Computed values

crystal & symmetry & system & measured & theory & remark & result \\
\hline
NbW3Se7Te & P3m1 & neutral tungsten vacancy (site 2 of 3), relative to the pure elements, supercell of 48 atoms & - & PET-OMAD-S (machine-learned potential) & doubtful: it includes the strain energy of another functional's geometry & defect formation energy 3.00 eV \\
ordered Hf0.5Ti0.5Se2 & C2/m & - & - & optPBE-vdW & - & theoretical energy band gap 0.00 eV \\
HfPtCuIn & F-43m & (110) surface, film thickness 4.6 Å & - & hybrid DFT (HSE06) & - & mean density of states in a window of roughly ±0.2 eV centred on EF 0.537 states/eV per atom \\
Ru6Pt & R-3m & - & - & PET-OMAD-S (machine-learned potential) & without LO-TO splitting & maximum zone-center phonon frequency (no LO-TO splitting) 237 cm^-1 \\
CaZn2GaSi & - & (100) thin film, ~8 Å thick, indexed on the ordered crystal's axes & - & hybrid DFT (HSE06) & - & theoretical energy band gap 0.00 eV \\
In2Al3P3Sb2 & R3m & (11-20) surface, 6.2 Å film & - & DFT (r2SCAN) & - & average nearest-neighbor distance ⟨dNN⟩ 2.503 Å; separation of the film's two opposite outermost atomic planes 5.331 Å; separation of the closest pair of atoms 2.320 Å \\
monoclinic As2Te3 & - & tungsten on the arsenic site (6-fold site), 1 in every 12 substituted & - & DFT (LDA) & doubtful: the moment doesn't fit the electron count, so bands are partly filled on this k-mesh & M_tot per cell 2.558 μ_B; maximum site-projected spin moment 1.869 μ_B \\
ScCoPdAl & F-43m & (110) surface, film thickness 6.5 Å & - & DFT-PBEsol & - & average nearest-neighbor distance ⟨dNN⟩ 2.554 Å; separation of the film's two opposite outermost atomic planes 4.640 Å; separation of the closest pair of atoms 2.417 Å \\
LaPdCd & P31m & neutral native palladium interstitial, relative to the pure elements, supercell of 27 atoms & - & DFT (r2SCAN) & - & defect formation energy 0.62 eV \\
GeSi4 & I41/a & P substituting for Ge, 1 in 8 & Si0.8Ge0.2 (alloy, amorphous): optical gap 1.62 eV (film, hydrogenated (a-Si1-xGex:H), glow discharge) & rev-vdW-DF2 & - & theoretical widest gap in the density of states around EF 0.647 eV; theoretical energy separation between the highest filled and lowest empty states 0.000 eV \\
palmierite-type Ba3V2O8 & - & tellurium on the vanadium site, doped with 12.5% tellurium & - & HISS & - & M_tot per cell 1 μ_B; maximum site-projected spin moment 0.203 μ_B \\
PtSn2 & P21/c & - & - & MS-PBEl & - & mean density of states in a window of roughly ±0.4 eV centred on EF 0.411 states/eV per atom \\
Nb6Zn7 & R-3m & zirconium on the niobium site (15-fold site), 1 in every 24 substituted & - & SOGGA & - & mean density of states in a window of roughly ±0.4 eV centred on EF 0.677 states/eV per atom \\
VMoGe4 & Cmme & - & - & DFT-PBEsol & - & atomic volume 14.6 A^3/atom \\
Nowotny–Juza LiZnAs & - & neutral native arsenic interstitial, 48 atoms per supercell & undoped LiZnAs (F-43m): band gap 1.5 eV (direct) & hybrid DFT (HSE06) & doubtful & theoretical widest gap in the density of states around EF 0.397 eV \\
La5AuSn2 & Pbam & antimony on the tin site, 1 in every 8 substituted & - & hybrid DFT (HSE06) & - & mean density of states in a window of roughly ±0.4 eV centred on EF 0.742 states/eV per atom \\
Ta3W4Cr & P4/mmm & manganese on the chromium site, 1 in every 4 substituted & - & DFT-PBEsol & - & mean density of states in a window of roughly ±0.4 eV centred on EF 0.554 states/eV per atom \\
CaRuFeSi2 & I-4m2 & molybdenum on the iron site, 1 in every 5 substituted & - & DFT (r2SCAN) & - & cell parameter a 4.048 Å; c-axis length 9.959 Å; average distance from the dopant site to its 4 nearest neighbors 2.487 Å; volume change per atom 1.580 % \\
Mg2YPd3 & P4/mmm & lanthanum on the yttrium site, 1 in every 4 substituted & - & DFT-PBEsol & - & mean density of states in a window of roughly ±0.4 eV centred on EF 0.449 states/eV per atom \\
Ti4AuInN2 & P-6m2 & neutral nitrogen vacancy, 32 atoms per supercell & - & DFT-PBEsol & - & mean density of states in a window of roughly ±0.4 eV centred on EF 0.606 states/eV per atom \\
La3Cu & P4/mmm & - & - & DFT-PBEsol & - & cell parameter a 3.630 Å; c-axis length 8.504 Å \\
Ag9Zn2Al & P4/mmm & neutral antisite zinc on the silver sublattice (site 2 of 4), 24 atoms per supercell & - & DFT (r2SCAN) & - & average nearest-neighbor outward relaxation at the defect site -0.020 Å; maximum atomic displacement in the host lattice 0.081 Å \\
ordered Sn0.125Si0.375Ge0.5 & Pm & neutral tin vacancy (site 2 of 2), relative to the pure elements, supercell of 32 atoms & - & SCAN+rVV10 & doubtful: it includes the strain energy of another functional's geometry & defect formation energy 2.15 eV \\
Nb3Br8 & - & neutral bromine vacancy (site 3 of 4) in a sheet, 33 atoms per supercell & - & hybrid DFT (HSE06) & - & mean density of states in a window of roughly ±0.4 eV centred on EF 0.257 states/eV per atom \\